r2SCAN+rVV10//rev-vdW-DF2 predicts that the reaction MoCp(CO)2(NO)* → Mo(cyclo[CCHCHCHCH])(CO)2(NO)* + H* on Mo(110) precovered with 4.6 H per nm² (slab area 1.75 × 10⁻¹⁴ cm² per cell) (remark: the same calculation in rev-vdW-DF2 missed its lab check on clean surfaces' barriers; the barrier may be too high, as the path starts above the reactants' lowest state) has an activation energy from the adsorbed reactant of 1.59 eV, a transition-state energy referenced to the vapor-phase reactant of -5.15 eV and a TS energy shift, covered minus clean surface, gas-referenced of -0.44 eV.
optB88-vdW//rev-vdW-DF2 predicts that splitting of chemisorbed CH2NH into adsorbed CH2N and a hydrogen adatom on Si-terminated MoSi2(112) with the tetragonal structure (remark: the same calculation in rev-vdW-DF2 missed its lab check) has an activation energy from the adsorbed reactant of 1.22 eV and a transition-state energy referenced to the vapor-phase reactant of -0.54 eV.
r2SCAN+rVV10//rev-vdW-DF2 predicts that scission of surface-bound CCH2CHCH(O)CHC into surface-bound CHCH(O)CHC and CH2C on Ru(0001) (remark: the same calculation in rev-vdW-DF2 missed its lab check) has an activation energy from the adsorbed reactant of 0.63 eV.
rev-vdW-DF2 predicts that the reaction cyclo[CH2CH2CH2CHCH2CH2CHCH]* → cod* + H* on Ir(111) (cod: 1,5-cyclooctadiene) (remark: this method missed its lab check) has an activation energy from the adsorbed reactant of 0.80 eV.
optB88-vdW//rev-vdW-DF2 gives CH2CHCCH2(a) → CH2CHCCH(a) + H(a) on the Rh(211) facet (remark: the same calculation in rev-vdW-DF2 missed its lab check) an activation energy from the adsorbed reactant of 0.48 eV.
optB88-vdW//rev-vdW-DF2 predicts that the decomposition of chemisorbed or physisorbed Sc(C2H5)I2 to surface-bound Sc(C2H4)I2 and H on Al/Sc-terminated Al3Sc(111) (remark: the same calculation in rev-vdW-DF2 missed its lab check; the barrier may be too low, as DFT didn't follow the whole path) has an activation energy from the adsorbed reactant of 0.80 eV.
rev-vdW-DF2 predicts that splitting of chemisorbed SiBr2Cl into adsorbed SiBrCl and a bromine adatom on Si-terminated C54-type TiSi2(111) (remark: this method missed its lab check) has an activation energy from the adsorbed reactant of 0.12 eV.
r2SCAN+rVV10//rev-vdW-DF2 predicts that the reaction CH3C(CH2)CH3* → CH3C(CH)CH3* + H* on Si-terminated TaSi2(10-12) (remark: the same calculation in rev-vdW-DF2 missed its lab check) has an activation energy from the adsorbed reactant of 0.83 eV and a transition-state energy referenced to the vapor-phase reactant of -0.29 eV.